DFT results

Compound, Space group, System, Functional, Cell volume per atom [A^3/atom]
Al2 In1 N4 Sc1, "C2/m, #12", +1% isotropic strain within the (001) plane, DFT (PBEsol), 10.2
Ca2 In1 Mg3 Zn6, "I4mm, #107", -, PET-OMAD-S (machine-learned potential), 19.4
As3 Be4 K1, "P4/mmm, #123", -, r2SCAN meta-GGA, 17.4
SrLaAg2Sb2, P-3m1, -, r2SCAN meta-GGA, 27.9